Calculated properties

crystal  symmetry  method  remark  formation energy referenced to the Pm-3m phases of Ca3GeO and Sr3GeO [meV/atom]
Sr2CaGeO  P4/mmm  AM05  doubtful: it includes the strain energy of another functional's geometry  19.31